{"formula": "orthorhombic Mg1 Rh2 Y3", "sg": "Ibam", "xc": "r2SCAN", "CIELAB lightness L*": 77, "CIELAB red-green coordinate a*": 4, "CIELAB b*": 7, "C*ab": 8}